With the study of a defect (r2SCAN+rVV10, against HSE06's band edges), we obtain for C on N's site in HfZrN2IBr in P21/m a formation energy of the defect with the Fermi level at mid-gap, under growth conditions that favour it of 1.87 eV.
Calculations on an interstitial fluorine atom (F_i) in AlGaO3 in R3c with the study of a defect (r2SCAN, against HSE06's band edges) yield a formation energy of the defect with the Fermi level at mid-gap, under growth conditions that favour it of 4.65 eV and a mid-gap formation enthalpy ΔH_f of the F interstitial (Δμ_F = 0 relative to the element) of 1.69 eV.
Calculations on interstitial F in BeGeN2 in I-42d with the study of a defect (r2SCAN, against HSE06's band edges) yield a formation energy of the defect with the Fermi level at mid-gap, under growth conditions that favour it of 6.21 eV and a mid-gap formation enthalpy ΔH_f of the F interstitial (Δμ_F = 0 relative to the element) of 1.72 eV.
Calculations on a scandium dopant on an aluminum site (Sc_Al) in delafossite AgAlO2 in R-3m with the study of a defect (r2SCAN+rVV10, against HSE06's band edges) yield a formation energy of the defect with the Fermi level at mid-gap, under growth conditions that favour it of 0.89 eV.